Calculated properties

With r2SCAN+rVV10, we obtain for the etch step (*Ge)2(*SiH)SiH + H2O2(g) → (*Ge)2SiH(OH) + *SiH(OH) (H2O2 breaking the Si-Si dimer bond; Ge in place of two of the site's Si neighbours) on H-terminated Si(100)-(2×1), one H per dimer atom (1.18 nm^2 surface supercell) (remark: its electronic state is in doubt; other bonds change too; the etchant has already bound at the start; the saddle may be that of another motion) a zero-point correction to the activation barrier (from an intermediate) of -0.05 eV and a zero-point vibrational energy correction to the TS energy, with separated reactants as the zero of energy of -0.03 eV. Calculations on the etch step (*O)SiF3 + NH3(g) → *OH + SiF3(NH2)(g) (NH3 breaking the last Si-O back bond; once the site has reacted with 1 HF) on SiO2(0001) (α-quartz, 9.7 geminal SiOH/nm²) (supercell cross-section 1.44 nm²) with r2SCAN+rVV10 yield a zero-point energy correction to the barrier relative to the adsorbed reactant of 0.00 eV, a change in zero-point energy from the separated reactants to the transition state of 0.10 eV, a zero-point contribution to the adsorption energy of the reactant of 0.1 eV and a ZPE correction to the reaction energy (separated reactants → separated products) of 0.01 eV.